First-principles data

MN12-SX gives Ir5Al3 [Cmmm] a calculated band gap of 0.0 eV.